DFT results

We ran r2SCAN on Zr6ON in R-3 and found that its ρ is 6.61 g cm⁻³, its decomposition energy (negative if stable) is -1 meV/atom, its cohesion energy is 6.50 eV atom⁻¹ and its DOS(EF) is 0.56 per eV per atom.
When cubic FeZn7 in Fm-3m is calculated with r2SCAN, the ρ is 7.86 g cm⁻³, the decomposition energy (negative if stable) is 27 meV/atom, the cohesion energy is 1.86 eV atom⁻¹ and the DOS(EF) is 0.28 per eV per atom. In the lab, FeZn7 (δ1, P63/mmc) shows a density of 7.25 g/cm³.
We ran r2SCAN on orthorhombic Y3AsS2 in Immm and found that its ρ is 5.03 g cm⁻³, its decomposition energy (negative if stable) is -1 meV/atom, its cohesion energy is 5.66 eV atom⁻¹ and its DOS(EF) is 0.38 per eV per atom.
We ran r2SCAN on monoclinic Ca5P8 in C2/m and found that its ρ is 2.54 g cm⁻³, its decomposition energy (negative if stable) is -43 meV/atom and its cohesion energy is 3.97 eV atom⁻¹.
When rhombohedral PdTl2As in R3m is calculated with r²SCAN+rVV10, the ρ is 9.63 g cm⁻³, the cohesion energy is 3.22 eV atom⁻¹ and the DOS(EF) is 0.24 per eV per atom.
When rhombohedral GaBO3 in R-3c is calculated with r2SCAN, the ρ is 5.79 g cm⁻³ and the cohesion energy is 4.93 eV atom⁻¹.
We ran r²SCAN+rVV10 on triclinic Ca16Mg7ReBi16 in P1 and found that its ρ is 5.84 g cm⁻³, its decomposition energy (negative if stable) is 92 meV/atom and its cohesion energy is 3.21 eV atom⁻¹.
We ran r2SCAN on galaxite (MnAl2O4) and found that its ρ is 4.17 g cm⁻³, its decomposition energy (negative if stable) is -24 meV/atom and its cohesion energy is 6.04 eV atom⁻¹. As measured, MnAl2O4 (Fd-3m) has a density of 4.04 g/cm³ (galaxite, natural mineral).